rs-Ga₀.₇₅Sc₀.₂₅N with 8.33 cation% Lu, unstressed, disorder represented by a single Ga₃₂Sc₁₂Lu₄N₄₈ quasirandom cell | r2SCAN+rVV10 | cell volume normalised by the number of cation sites 20.45 Å^3
polar orthorhombic (Pca21) ZrO2 with La on 3.12% of the cation sites, Al on 3.12% of the cation sites and compensating vacancies on 1.56% of the O sites, stress-free, one quasi-random Zr30LaAlO63 cell, lowest unconstrained path found for polarization reversal in 32 formula units | r2SCAN+rVV10 | volume per cation at the transition state 34.22 Å^3 | theoretical electronic band gap (at the transition state) 4.0 eV
polar orthorhombic (Pca21) Hf0.5Zr0.5O2 with La on 6.25% of the cation sites, compensating vacancies on 1.56% of the O sites and uncompensated vacancies on 1.56% of the O sites, stress-free, one quasi-random Hf15Zr15La2O62 cell | r2SCAN+rVV10 | cell volume normalised by the number of cation sites 34.03 Å^3 | average anion off-centering along the polar direction, relative to the fluorite sites 0.278 Å
Sc-doped m-HfO₂ (P21/c), 6.25 cat% Sc, with 1.56% compensating O vacancies, in-plane cell vectors of the polar phase's (111) plane scaled by +1% biaxial strain, own orientation of lowest energy, one special quasi-random Hf₃₀Sc₂O₆₃ cell | r2SCAN+rVV10 | cell volume normalised by the number of cation sites 32.73 Å^3 | average in-plane normal stress, (σ_1 + σ_2)/2, tension positive -6.0 GPa